First-principles data

AlInSc₅N₇ [Cm, monoclinic], neutral interstitial O, 28-atom cell, from the pure elements by DFT (LDA) (remark: doubtful: it includes the strain energy of another functional's geometry) => formation enthalpy -0.69 eV
ZnCdMg₂Te₄ [P1, triclinic], neutral antisite Mg on the Zn sublattice (site 2 of 2), 32-atom cell, from the pure elements by MACE-MPA-0+D3(BJ) (machine-learned potential) => formation enthalpy -0.92 eV
AlInCdO₄ [Imma, orthorhombic], neutral native Al interstitial, 28-atom cell, from the pure elements by DFT (PBE) (remark: doubtful: it includes the strain energy of another functional's geometry) => formation enthalpy 1.45 eV
AuCu3-type Ga₃Lu, neutral antisite Lu on the Ga sublattice, 32-atom cell, Ga-rich by DFT (r2SCAN) (remark: doubtful) => formation enthalpy 2.64 eV
millerite (nickel monosulfide), neutral antisite Ni on the S sublattice, 30-atom cell, Ni-rich by SevenNet-l3i5 (machine-learned potential) => formation enthalpy 0.67 eV
ordered Ge₀.₅Si₂.₅N₄ [Pm, monoclinic], neutral missing Si atom (site 2 of 5), 28-atom cell, from the pure elements by DFT (r2SCAN) (remark: doubtful: it includes the strain energy of another functional's geometry) => formation enthalpy 11.92 eV
CuCrO2 [C2/m], neutral Cu vacancy, 32-atom cell, from the pure elements by vdW-DF-cx (remark: doubtful: it includes the strain energy of another functional's geometry) => formation enthalpy 0.74 eV
germanium(IV) nitride [I4̄3d, cubic], neutral native N interstitial, 28-atom cell, Ge-rich by DFT (PBEsol) (remark: doubtful: it includes the strain energy of another functional's geometry) => formation enthalpy 3.71 eV
A-lanthana, neutral missing O atom (4-fold site), 30-atom cell, O-rich by DFT (PBEsol) => formation enthalpy 6.67 eV
MoW₂NbS₈ [P3m1, trigonal], neutral missing S atom (site 5 of 8), 36-atom cell, from the pure elements by rev-vdW-DF2 => formation enthalpy 3.31 eV
ZnScInO₄ [R3m, rhombohedral], neutral antisite Sc on the Zn sublattice, 28-atom cell, from the pure elements by DFT (PBEsol) => formation enthalpy -3.92 eV
Sr2TiSnO6 [I4/m], neutral O vacancy (4-fold site), 30-atom cell, from the pure elements by MACE-MPA-0 (machine-learned potential) => formation enthalpy 4.03 eV
ordered Hf₀.₆Zr₀.₄N [R3̄m, rhombohedral], neutral missing Zr atom, 30-atom cell, from the pure elements by optB88-vdW (remark: doubtful: it includes the strain energy of another functional's geometry) => formation enthalpy 2.47 eV
Al₃NP₂ [C222, orthorhombic], neutral interstitial Cu, 24-atom cell, from the pure elements by PET-OMAD-S (machine-learned potential) => formation enthalpy 0.48 eV
Ag₃Li [P6₃/mmc, hexagonal], neutral missing Li atom, 24-atom cell, Ag-rich by DFT (PBEsol) => formation enthalpy 0.98 eV
Rh₃Ti [Pm3̄m, cubic], neutral antisite Rh on the Ti sublattice, 32-atom cell, Ti-rich by DFT (PBEsol) => formation enthalpy 3.53 eV